First-principles data

With DFT-r2SCAN, we obtain for Ca₂GaAlO₅ (Ima2) a largest electro-optic tensor element rij of 1.02 pm/V, a largest product of the cubed refractive index and the Pockels coefficient of 6.80 pm/V and a largest n³r divided by the dielectric constant along the field of 0.50 pm/V.
Calculations on CsLiSO₃·2H₂O (Cm) with DFT-r2SCAN yield an elastic constant C11 of 43.5 GPa, an elastic constant C12 of 11.7 GPa, an elastic constant C13 of 16.4 GPa, an elastic constant C22 of 70.8 GPa, an elastic constant C23 of 17.7 GPa and an elastic constant C33 of 39.0 GPa.
Calculations on Cs₂TcF₆ (P3̄m1) (T/K = 300) with DFT-r2SCAN yield a median phonon mean free path for heat conduction of 5.7 nm, a median vg of heat-carrying phonons of 1.5 km s⁻¹ and a median phonon scattering time for heat-carrying modes of 3.6 ps.
Calculations on positive charge carriers (holes) in CaBi₂SnO₆ (R3) with r2SCAN with spin–orbit coupling (remark: The holes are so heavy that they may hop rather than move in bands, which the calculation assumes) yield a (PF/τ)_max (300 K) of 8.7 ×10¹⁰ W/(m K² s), a (PF/τ)_max (600 K) of 7.9 ×10¹⁰ W/(m K² s) and a (PF/τ)_max (900 K) of 8.9 ×10¹⁰ W/(m K² s).
With DFT-r2SCAN, we obtain for BiB₂O₄F (P3₂) (T/K = 600) a median phonon mean free path for heat conduction of 10 nm, a median vg of heat-carrying phonons of 2.5 km s⁻¹ and a median phonon scattering time for heat-carrying modes of 4.0 ps.
Calculations on Ba₂ZnO₃ (C2/c) with DFT-r2SCAN yield a band center of the strongest IR absorption of 539 cm^-1, a highest infrared intensity among the vibrational modes of 565 km/mol, an IR intensity summed over all modes of 3509 km/mol and a highest LO frequency of the IR-active modes of 615 cm^-1.
Calculations on Ca₂Ge₇O₁₆ (P4̄b2) (T/K = 600) with DFT-r2SCAN yield a percentage ratio of third-order to harmonic forces under classical thermal sampling of 19, a Γ_4ph as a percentage of Γ_total for heat-carrying phonons of 23 and a percentage contribution of tunneling to thermal conductivity of 50.
Calculations on positive charge carriers (holes) in ZnAu₂(CN)₈·8H₂O (P1̄) with r2SCAN with spin–orbit coupling (remark: The holes are so heavy that they may hop rather than move in bands, which the calculation assumes) yield a (PF/τ)_max (300 K) of 1.0 ×10¹⁰ W/(m K² s), a (PF/τ)_max (600 K) of 0.56 ×10¹⁰ W/(m K² s) and a (PF/τ)_max (900 K) of 0.40 ×10¹⁰ W/(m K² s).
Calculations on Bi2FeGaO6 (Cm) with DFT-HSE06 yield an electronic dielectric constant of 5.22, a RI of 2.29, a double refraction of 0.180, a sub-bandgap reflectance of 0.153 and an αel of 18.6 Å³ per formula unit.
With DFT-r2SCAN, we obtain for HfTaO₃N (P2₁) (T/K = 300) an a-axis lattice thermal conductivity of 13 W m-1 K-1, a phonon thermal conductivity along b of 14 W m-1 K-1 and a κL along c of 12 W m-1 K-1.
With r2SCAN with spin–orbit coupling, we obtain for electron transport in CsNa₂BO₃ (Pmmn) an absolute Seebeck coefficient S(T = 600 K) at doping level N = 1e+18 cm⁻³ of -477 uV/K, an absolute Seebeck coefficient S(T = 600 K) at doping level N = 1e+19 cm⁻³ of -282 uV/K and an absolute Seebeck coefficient S(T = 600 K) at doping level N = 1e+20 cm⁻³ of -112 uV/K.
With r2SCAN with spin–orbit coupling, we obtain for electron transport in Ba₂AuAs (Fm3̄m) (remark: The undoped crystal's own electrons and holes change the coefficient by 10 μV/K or more up to 10¹⁹ per cm³ at 900 K, and the second set's often at heavier doping and lower temperature too. Those values hang on the gap, and on giving electrons and holes the same relaxation time. r2SCAN usually makes a gap too narrow. HSE06 gives these bands a gap of 0.86 eV) a (PF/τ)_max (300 K) of 17 ×10¹⁰ W/(m K² s), a (PF/τ)_max (600 K) of 46 ×10¹⁰ W/(m K² s) and a (PF/τ)_max (900 K) of 75 ×10¹⁰ W/(m K² s).